{"formula": "aluminum (100) surface, bare before adsorption, with 6.3 × 10¹⁴ Br atoms/cm² adsorbed", "case": "surface area of 1.27 nm² per cell", "xc": "RPBE//r²SCAN+rVV10", "remark": "a rebuilt layer, which a real surface needn't reach; r2SCAN+rVV10 missed its lab check on level shifts", "electronic work function [eV]": 5.38, "Δφ vs. the unmodified surface [eV]": 1.14}
{"formula": "orthorhombic TiSi", "sg": "Pnma, #62", "case": "rhodium atom occupying a titanium lattice site (RhTi), chemical potentials bounded by the elemental phases or spontaneous vacancy formation, competing compounds not considered", "xc": "r²SCAN", "remark": "not checked against measurements", "Rh impurity formation energy in the Ti-rich limit, referenced to bulk Rh [eV]": 1.41, "Rh impurity formation energy in the Si-rich limit, referenced to bulk Rh [eV]": -0.20}
{"formula": "a-InGaZnO4 (6.9 OH/nm²)", "case": "band of the Ga-O stretch of OH bonded to Ga (the lower in wavenumber of 2 such; one mode per cell) at the reacting site before the step O-H* + O-ZnEt* → (O)2Zn* + C2H6 (earlier: ZnEt2 binds at O-H and loses Et as C2H6), in-plane cell area of 1.2 nm²", "xc": "r²SCAN+rVV10", "remark": "not checked against measurements; one small patch, and a learned potential made the glass", "absolute IR intensity A per cell (E-field perpendicular to the surface) [km/mol]": 19}
{"formula": "oxygen-vacancy–hydrogen complex near the interface of an amorphous ZrO2 film on amorphous Al2O3", "case": "distance from interface 1 into the amorphous Al2O3: 1.9 Å", "xc": "HSE", "remark": "one site in one model; a lower structure may be missing; the passivant doesn't stay bonded at the defect; includes a wider rearrangement of the stack; not checked against measurements", "binding energy of H relative to a free H atom (positive if bound), Fermi level at the VBM of amorphous ZrO2 [eV]": 5.27, "binding energy of H relative to a free H atom (positive if bound), Fermi level at midgap of amorphous ZrO2 [eV]": 2.74}